Calculations on the Al$_\text{Si}$-F$_\text{O}$ associate in zircon-type HfSiO$_{4}$ (charge -1, spin 1/2, about Cs symmetry, nucleus: O with 1 Si at 1.63 Å and 2 Hf at 2.11 to 2.25 Å, 4.35 Å from the atom with the most spin, mean of 2 alike) with HSE (remark: this charge is never the stable one; the sign means little, as η is near 1) yield a C$_{Q}$(¹⁷O) of -2.82 MHz and an EFG asymmetry parameter η of 0.92.
Calculations on Sc on Hf's site next to interstitial H in HfZrO4 in Pc (polar orthorhombic phase, Hf and Zr in alternate (001) planes, charge -1, spin 1/2, about C1 symmetry) with DD-PBE0 on HSE06 geometries (remark: this charge is never the stable one) yield a spin population summed over all H atoms of 0.19 electrons, a spin population summed over all Hf atoms of 0.09 electrons, a spin population summed over all O atoms of 0.27 electrons, a spin population summed over all Sc atoms of 0.00 electrons and a spin population summed over all Zr atoms of 0.45 electrons.
With PBEsol (partly with r2SCAN force constants) + T-matrix and Boltzmann transport, we obtain for C$_\text{O}$ in rutile GeO$_{2}$ (defect charge -1, spin moment 1 μ$_{B}$, 1×10²⁰ defects per cm³, phonon-electron scattering not included) (remark: the same calculation in r2SCAN missed its lab check on dopants that give free carriers; the defect's scattering is probably a little low; leaves out scattering by the defect's spin or reorientation) a κ$_{lat}$ perpendicular to c at 300 K of 34.0 W m-1 K-1 and a lattice thermal conductivity along the c axis at 300 K of 55.0 W m-1 K-1.
Calculations on the breakup of surface-bound CCC into adsorbed C2 and a C adatom on the (10$\bar{1}$5) face of ruthenium already carrying 14.8 oxygen atoms per square nanometer (periodic surface cell of 1.35 square nanometres) with rev-vdW-DF2 (remark: not checked against measurements; the surface itself rearranges; the layer rearranges into a higher form than its reference, and a lower one may exist; the search may have missed a lower arrangement of the layer) yield a ΔE of reaction with adsorbates at infinite separation of -0.55 eV.
With LAK on r2SCAN geometries, we obtain for an O atom (bonded to 4 Zn; 3.96 Å from the defect) at an O vacancy (charge +2; the missing O was bonded to 4 Zn; nearest metals Zn at 1.8 Å, Zn at 2.1 Å, Zn at 2.4 Å, Zn at 2.5 Å and Ga at 3.0 Å) in amorphous gallium-zinc oxide (1:1 Ga:Zn) (remark: such values missed their lab check; a learned potential made the glass) a ¹⁷O NMR quadrupolar coupling parameter C_Q of 2.94 MHz.
Calculations on the Mn$_\text{Ga}$-F$_\text{i}$ associate in hexagonal GaN (charge -1, spin 2, about Cs symmetry, nucleus: Ga with 4 N at 1.94 to 1.95 Å, 3.19 Å from the atom with the most spin, mean of 2 alike) with PBEsol on HSE06 geometries (remark: the isotropic part lacks core polarization) yield an A$_{iso}$(⁶⁹Ga) of 21.3 MHz and a ⁶⁹Ga anisotropic hyperfine parameter b (A∥ = a + 2b) of 1.22 MHz.
With r2SCAN+rVV10 on rev-vdW-DF2 geometries, we obtain for an ordered monolayer of the sulfonic acid C4H10O3S (R-SO3H → RSO3* + ½ H2, R = butyl) on bare Pt(111) (4.28 molecules per nm², 2 per cell) (remark: this kind of calculation missed its lab check; such changes were mostly too negative; includes a rearrangement of the surface) a work-function modification Δϕ due to the coating of -1.31 eV.
With HSE06 on r2SCAN geometries, we obtain for Zr interstitial in hydrogenated amorphous silicon nitride (a-SiN:H, 20 at.% H) (averaged over the lowest-energy site in each cell) (remark: not checked against measurements; the glass is a bond-switching model) a (+4/+2) CTL above the VBM of 0.85 eV.
With PBEsol on r2SCAN geometries, we obtain for an extra Co atom in organosilicate glass (SiCOH) with CH2 as a quarter of its bridges (charge 0, mean over cells) (remark: not checked against measurements; the glass is a bond-switching model; an electronic state is unsure) an E$_{m}$ for migration 10 Å away from the lowest-energy site of 1.59 eV.
With r2SCAN+rVV10, we obtain for gallium-doped, cation-deficient Zn$_{0.67}$Mg$_{0.33}$O, hexagonal BN-like polymorph with planarity enforced, 8.33% dopant and 4.17% compensating vacancies on cation sites (zero pressure, one Zn$_{26}$Mg$_{16}$Ga$_{4}$O$_{48}$ SQS) (remark: not checked against measurements) an a-axis length of 3.425 Å and a lattice constant c of 4.331 Å.
Calculations on Sn in place of one Ni atom in the top plane of the ferromagnetic Ni(100) surface with rev-vdW-DF2 yield a h_Sn above the clean-surface top atomic plane of 0.55 Å, a Sn off-centering distance of 0.55 Å, a nearest Sn–Ni separation of 2.57 Å, a q$_{Bader}$(Sn) of 0.42 e, a change in the total magnetic moment of the slab of -2.1 μB and a largest atomic displacement in the host lattice of 0.04 Å.
With PBEsol on HSE06 geometries, we obtain for the Hf$_\text{Al}$-Si$_\text{Al}$ associate in wurtzite AlN (charge +1, spin 1/2, about C1 symmetry, nucleus: Al with 4 N at 1.86 to 1.94 Å, 2.94 Å from the atom with the most spin) (remark: sensitive to the k-mesh) a ²⁷Al quadrupolar coupling constant of 5.98 MHz and a ∫(ρ↑ − ρ↓) dV over the atom's Voronoi cell of 0.057 electrons.
Calculations on antipolar orthorhombic (Pbca) HfO2 with Sc on 9.38% of the cation sites and V on 9.38% of the cation sites (stress-free, one quasi-random Hf26Sc3V3O64 cell) with r2SCAN+rVV10 yield a volume per cation of 32.22 Å³.
Calculations on NH$_{3}$ on the (321) surface of molybdenum precovered with 7.2 chlorine atoms per nm² (periodic surface cell of 1.11 square nanometres) with RPBE//rev-vdW-DF2 (remark: the same calculation in rev-vdW-DF2 missed its lab check on clean surfaces) yield a ΔE$_{ads}$ (negative for stable adsorption) of -0.63 eV and an adsorption energy penalty vs. the clean surface (positive = weaker binding) of 0.13 eV.
With ωB97M-V//ωB97X-D3(BJ), we obtain for the gas-phase dissociation MgCp(NEt2)⁺ → Mg(NEt2)⁺ (rearranged) + Cp (remark: not checked against measurements) a dissociation energy (T = 0 K) of 3.41 eV.
Calculations on H diffusion along the coincidence interface of Ir(111) with two sheets of graphene (matched at 13:16 surface cells, rotated by 13.9°, graphene strained by -0.5% and -0.5%) with rev-vdW-DF2 (remark: the same calculation in r2SCAN missed its lab check; an idealized interface) yield an interstitial H migration energy along [$\bar{1}$01] of 0.06 eV and an interstitial H migration energy along [1$\bar{2}$1] of 0.06 eV.
Calculations on interstitial O in amorphous In-Ga-Zn oxide (In:Ga:Zn = 2:3:1) (at a site where it rests at charge 0 as a peroxide ion, with O bonded to Ga at 1.97 Å, In at 2.33 Å, In at 2.57 Å, and O bonded to In at 2.28 Å, In at 2.43 Å) with HISS (remark: a learned potential made the glass; not checked against measurements, and a related check on crystals missed; a single hole may be bound too weakly; one site in one model) yield a (0/-1) CTL below the CBM of 1.52 eV, a (-1/-2) CTL below the CBM of 1.77 eV, a (0/-1) CTL above the VBM of 2.26 eV and a (-1/-2) CTL above the VBM of 2.02 eV.
With GGA-PBEsol, we obtain for the m-ZrO$_{2}$($\bar{1}$11)-supported Co_6 cluster (bare support) (most stable structure located, not reacted with the substrate) (remark: the same calculation in r2SCAN+rVV10 missed its lab check) a formation energy per atom relative to the bulk metal of 1.82 eV, a cohesive energy per atom of the adsorbed cluster, including its bonding to the surface, vs. free atoms (positive = bound) of 4.00 eV, a binding energy relative to separate adsorbed clusters of 4 and 2 atoms (positive if bound) of 2.60 eV and a binding energy relative to separate adsorbed clusters of 3 and 3 atoms (positive if bound) of 2.46 eV.
Calculations on dissociation of adsorbed Al(C$_{2}$H$_{5}$)F into adsorbed AlF and C$_{2}$H$_{5}$ on the Al-terminated (110) surface of D0₂₃ ZrAl$_{3}$ with harmonic transition-state theory on RPBE//rev-vdW-DF2 yield a log10 of the rate constant of the forward reaction in s⁻¹ at 200 °C of 7.5, a log10 of the rate constant of the forward reaction in s⁻¹ at 300 °C of 8.4, a log10 of the rate constant of the forward reaction in s⁻¹ at 400 °C of 9.1 and a log10 of the reverse rate coefficient in s⁻¹ per surface site at 300 °C, for unit coverages of the reacting species of 11.3.
With DLPNO-CCSD(T)/CBS//B3LYP-D4 plus ωB97M-V/SMD solvation, we obtain for the aqueous Si(OSiH$_{3}$)$_{2}$F-OSiH$_{3}$ + F⁻ reaction (Si–O cleavage, SiO$_{2}$ cluster model) (plus 3 explicit H2O, etchant conc. 1 M, proceeding associatively) (remark: this method missed its lab check; no saddle was found, so a constrained structure stands in for it) a Gibbs free energy change ΔG on going from the separated reactants to the second TS (Si–O scission) at 25 °C of 78.5 kJ/mol.
Calculations on CH3N(CH)CH adsorbed on Al/Ru-terminated RuAl(110) with r2SCAN+rVV10//rev-vdW-DF2 (remark: the same calculation in rev-vdW-DF2 missed its lab check; the slab's lower magnetic state isn't used) yield an energy of formation from CH$_{4}$(g), NH$_{3}$(g) and H$_{2}$(g) of 3.40 eV.
Calculations on a surface Ti atom (bonded to 5 O, and to O of the adsorbate; 1.6 Å below the adsorbate-free surface's top heavy atom) beside intact adsorbed H2O2 on hydroxylated anatase TiO$_{2}$(001) surface (4.7 terminal OH/nm²) (adsorbate coverage of 0.78 per nm²) with PBEsol ΔSCF on r2SCAN+rVV10 geometries (remark: the real surface's full reconstruction is left out; its calibration, in a metal, may not carry over; less sure for a transition metal in a compound) yield a BE(Ti 2p3/2) relative to E$_{vac}$ of the surface prior to adsorption (single-line experimental calibration) of 463.04 eV.
With r²SCAN, we obtain for polar orthorhombic (Pca21) ZrO$_{2}$ with Ba on 6.25% of the cation sites and compensating vacancies on 3.12% of the O sites ((001) film, -2% biaxial strain, Zr$_{30}$Ba$_{2}$O$_{62}$ SQS cell, homogeneous polarization switching via Pbcm with O crossing the cation planes) (remark: the same calculation in r2SCAN+rVV10 missed its lab check; real films switch at far lower fields) an intrinsic coercive field for forward switching, from the steepest slope of the energy path of 16.6 MV/cm and an intrinsic switching field from the maximum slope of the energy path, backward of 14.3 MV/cm.
Calculations on heavily hafnium-doped ZnO (P63mc, 6.25% of the zinc replaced, 2.6×10²¹ dopant atoms/cm³) (ordered neutral dopants, r2SCAN lattice parameters of the pristine host, site symmetry 3m, spin-orbit coupling neglected) with HSE06 on r2SCAN geometries (remark: not checked against measurements) yield a calculated energy gap of the pure host crystal of 2.514 eV.
Calculations on InSb (F-43m) at a substitutional Hg doping level of 4.5×10²⁰ cm⁻³ (In-site dopant fraction x = 3.12%) (periodically repeated neutral impurity, at the pure host's r2SCAN+rVV10 lattice constants, SOC not included) with r²SCAN (remark: not checked against measurements) yield an impurity potential seen by holes 0.25 eV from E$_{V}$ at a crystal momentum transfer of 0.48 Å⁻¹ (rms matrix element × V$_{cell}$) of 74 eV Å³.
With GGA-PBEsol, we obtain for diffusion of the interstitial H along the coincidence interface of tetragonal MoSi2(110) with Ti-terminated TiN(111) (commensurate 4:9 interface supercell, rotated 0.1°, TiN strained 0.9%/0.6%) (remark: the same calculation in r2SCAN missed its lab check; an idealized interface) an energy change on moving the defect from bulk MoSi$_{2}$ to the boundary (negative if energetically favourable) of -1.26 eV.
Calculations on AP-stacked bilayer MgCl$_{2}$ along the sliding path from AbC AcB to AbC BaC (registry given bottom first, anions in caps) with optB86b-vdW (remark: not checked against measurements) yield a lattice parameter fixed to that of the isolated monolayer of 3.626 Å, a change in the electrostatic potential step (top vacuum minus bottom vacuum) of 17.9 mV, a 2D ferroelectric polarization (half the magnitude of the out-of-plane dipole change per area on switching) of 0.079 pC/m, a τ$_{max}$ for interlayer sliding of 210 MPa, a 2D elastic coefficient C11 for an individual layer of 41.9 N/m and a 2D elastic coefficient C12 for an individual layer of 9.6 N/m.
With optB86b-vdW on r2SCAN geometries, we obtain for magnesium diffusing by the vacancy mechanism in Ir-Al compound IrAl in Pm$\bar{3}$m, #221 (on the Al sublattice, in a pair with one Al vacancy) (remark: the same calculation in r2SCAN missed its lab check) an activation energy of diffusion at a fixed vacancy concentration of 2.65 eV.
Calculations on the removal of one surface atom as SiF4(g) on HF-adsorbed β-Si$_{3}$N$_{4}$(0001) (rearranged, initially clean, 9.3 molecules/nm²) (in-plane supercell area: 1.50 nm2) with HSE06//r2SCAN+rVV10 (remark: not checked against measurements; a rebuilt layer, which a real surface needn't reach; an upper bound) yield an energy required for removal at the least strongly held site found, any ligands being taken from the surface of 1.80 eV.
Calculations on SiH$_{2}$I$_{2}$(ads) → SiHI$_{2}$(ads) + H(ads) on Si-terminated Mo$_{3}$Si(110), N(CH$_{3}$)$_{2}$-precovered at 3.7 nm⁻² (periodic surface cell of 1.35 square nanometres) with RPBE//rev-vdW-DF2 (remark: the layer rearranges into a higher form than its reference, and a lower one may exist; the search may have missed a lower arrangement of the layer; the reactant is unbound in this method, so this means little) yield a reaction barrier measured from the adsorbed reactant of 0.35 eV.
Calculations on a Zn atom (bonded to 4 O at 1.94 to 2.09 Å; 4.7 Å from the defect's centre; 0.5 Å into the amorphous InGa3Zn2O8 from the interface) at an O vacancy with added H (charge +3; 4.2 Å into the amorphous InGa3Zn2O8 from the interface) in a stack of amorphous HfO2 on amorphous InGa3Zn2O8 with HSE06 ΔSCF (remark: atoms' shifts narrowly missed their lab check; one small model of the interface; includes a wider rearrangement of the stack; atoms move off their sites; the passivant doesn't stay bonded at the defect) yield a XPS binding-energy shift of Zn 2p from the same atom's defect-free value of 0.27 eV.
Calculations on Ce on Zn's site in MgZnO2 in Pmc21 (an ordered alloy) with r²SCAN yield a net atomic charge of Ce from Bader analysis, defect charge state +2 of 2.31 e and a net atomic charge of Ce from Bader analysis, defect charge state +1 of 2.01 e.